DFT results

ScYO3 in No. 161
functional: GGA-PBE
remark: doubtful
electron band mass: 2.12 m_0

CaMgAsBr in No. 25
functional: PET-OMat-S (machine-learned potential)
remark: without LO-TO splitting
maximum zone-center phonon frequency (no LO-TO splitting): 330 1/cm

W5Mo in No. 65, -1% uniaxial strain parallel to [100]
functional: PET-OMat-S (machine-learned potential)
volume: 16 Å^3/atom

HfMo5N6 in No. 12
functional: GGA-PBE
volume: 10 Å^3/atom

Ge3Sn2C3 in No. 156
functional: rev-vdW-DF2
volume: 16 Å^3/atom

HfZr2O6 in No. 164
functional: HSE
calculated minimum vertical band gap: 5.338 eV

La3Ni2B2N3 in No. 139, +2.4% (001) biaxial strain
functional: r²SCAN
density of states within about 0.2 eV of the Fermi energy: 0.317 states/eV per atom
energy difference ΔE with respect to the unstrained lattice: 11.01 meV atom⁻¹
mean biaxial stress (tension positive): 5.269 GPa

VNb2CN2 in No. 187, with the lattice vectors of TaNb2CN2
functional: LDA
density of states within about 0.2 eV of the Fermi energy: 0.460 states/eV per atom